Computed values

harmonic transition-state theory on r2SCAN+rVV10//rev-vdW-DF2 run on the reaction HCOOH* → COOH* + H* on Ir(211) precovered with 1.6 (EtCp) per nm², 1.82 nm² cell (remark: the same calculation in rev-vdW-DF2 missed its lab check on clean surfaces' barriers; any barrier to entering the layer is left out) finished: log10 of the unblocked reaction probability per gas-surface encounter at 300 °C (no blocking by the layer) = 0.0
harmonic transition-state theory on rev-vdW-DF2 run on reaction SiH3N(CH3)2* → N(CH3)2* + SiH3* on Ni-terminated δ-Ni2Si(100) (axes b < a < c) precovered with 5.7 Cl per nm², 1.05 nm² surface supercell (remark: this method missed its lab check on clean surfaces' barriers; the layer rearranges into a higher form than its reference, and a lower one may exist; may be too fast, as any rise to the separated fragments isn't counted) finished: log10 of the unblocked reaction probability per gas-surface encounter at 300 °C (no blocking by the layer) = 0.0
harmonic transition-state theory on RPBE//rev-vdW-DF2 run on H loss from Si₂H₆* to give SiH₃SiH₂* and H* on the Si-terminated (101̄2) facet of NbSi₂ already carrying 9.1 Cl adatoms per nm², 1.53 nm² surface supercell (remark: the layer has a lower arrangement that the search missed; the surface itself rearranges; counts from the reactant's rearranged layer; the top may be too high, as its layer is in a higher form than the reactant's; the search may have missed a lower arrangement of the layer; may include a further rebuilding of the surface; the barrier may be far too high, as the top wasn't joined to the reactant; getting through the layer probably has a higher barrier; no saddle, as the path falls straight to the products) finished: log10 of the unblocked reaction probability per gas-surface encounter at 300 °C (no blocking by the layer) = -22.4
harmonic transition-state theory on optB88-vdW//rev-vdW-DF2 run on Co(CH₂CHCH₂)(CO)₃* dissociation to Co(CH₂CHCH₂)(CO)₂* and CO* on Co–Si-terminated CoSi(100) with an adlayer of 20.5 Co atoms nm⁻², 1.56 nm² surface supercell (remark: the same calculation in rev-vdW-DF2 missed its lab check on clean surfaces' barriers; the barrier may be far too high, as the top wasn't joined to the reactant; no saddle, as the path falls straight to the products; may be too fast, as any rise to the separated fragments isn't counted) finished: log10 of the reactive sticking coefficient at 300 °C = 0.0